Computed values

compound; space group; case; method; remark; result
Ca2O7Ru2; I41/amd; Se(Ru), sublattice concentration 1/8; rev-vdW-DF2; -; substitution energy 2.12 eV
I2La2Pb; P-3m1; 2D form, 2 monolayers; HSE06+D3(BJ); -; computed band gap 0.54 eV
Ga2HfZn2; Cmcm; (001) facet, 7.7 Å thin film; r2SCAN+rVV10+SOC; doubtful: it includes the strain energy of another functional's geometry; surface energy 1.82 J/m2
BaPb3; -; (0001) thin film, slab thickness of about 14 Å; HISS; -; computed band gap 0.00 eV